Computed values

InGaZnO₄ (amorphous, low density, 5.53 g/cm³), O atom (bonded to 3 In and 1 Zn; 3.76 Å from the defect) at an O vacancy holding one H (charge -1; as H on metal; the missing O was bonded to 3 In and 1 Zn; nearest metals In at 1.7 Å, Zn at 2.0 Å, In at 2.5 Å, In at 2.7 Å and In at 2.8 Å) by HSE06 on r2SCAN geometries (remark: such values missed their lab check; a learned potential made the glass; it may ionize in a larger cell; metals trap two of the electrons, and in HSE06 such forms are almost never as stable as charge +1) -> ¹⁷O NMR quadrupolar coupling parameter C_Q -2.47 MHz